Mo$_{2}$RhNi$_{8}$ (space group C2/m) / r2SCAN / mean bond length between the Mo site and its 12 nearest neighbours 2.547 Å
MoNiCu$_{5}$ (space group Cm) / PBEsol / mean bond length between the Mo site and its 12 nearest neighbours 2.609 Å